Compound & System & Functional & Remark & Result \\
\hline
bare (0001)-oriented ruthenium surface & surface Ru atom (bonded to 9 Ru, and to C and S of the adsorbate; 0.2 Å above the adsorbate-free surface's top heavy atom) beside reacted thiophene (rearranged), 0.99 nm⁻² coverage & PBEsol ΔSCF on r²SCAN+rVV10 geometries & its lab check passed, but had no case like this; other products may be lower & E$_B$(Ru 3d5/2) (E$_F$ = 0, calibrated to one experimental line) 279.93 eV; Ru 3d5/2 CLS relative to the substrate component -0.06 eV \\
bare RuAl(110) & surface Ru atom (bonded to 6 Al and 4 Ru, and to 2 C and Co of the adsorbate; 0.2 Å above the adsorbate-free surface's top heavy atom) beside intact adsorbed Co(CO)3(NO), coverage 1.00 per nm² & r²SCAN ΔSCF on r²SCAN+rVV10 geometries & its lab check passed, but had no case like this; its calibration, in a metal, may not carry over; at best metastable, as a reacted form is lower & E$_B$(Ru 3d5/2) (E$_F$ = 0, calibrated to one experimental line) 279.29 eV \\